Simulation summary

We ran r²SCAN on Sc6RuSb2 in P-62m and found that its ruthenium site moment is 0.06 μB.
When Sr2LaBiO6 in R-3 is calculated with r²SCAN, the number of electrons in occupied 5d states per La atom is 1.3, the centroid of the occupied La 5d PDOS (E_VBM = 0) is -1.86 eV, the number of electrons in occupied 4f states per La atom is 0.3, the centroid of the occupied La 4f PDOS (E_VBM = 0) is -0.88 eV, the number of electrons in occupied 6s states per Bi atom is 1.0 and the centroid of the occupied Bi 6s PDOS (E_VBM = 0) is -7.81 eV.